Simulation summary

Q: What does r2SCAN give for V₂Rh₃Ir₃ (space group #47)?
A: The Drude plasma frequency is 5.26 eV, the rms Fermi velocity ⟨v_F²⟩^(1/2) is 5.70 ×10⁵ m/s, the ρ·λ is 10.8 ×10⁻¹⁶ Ω m², the minimum plasma energy ħω_p is 4.90 eV, the highest plasma frequency ω_p in any direction is 5.46 eV and the ρλ product along the best axis is 10.2 ×10⁻¹⁶ Ω m².

Q: What does r2SCAN+U+rVV10 give for RbNiCoCl6 (space group P312)?
A: The mean Bader effective charge Q_B of Rb is 0.89 e, the mean Bader effective charge Q_B of Ni is 1.18 e, the mean Bader effective charge Q_B of Co is 1.25 e and the mean Bader effective charge Q_B of Cl is -0.55 e.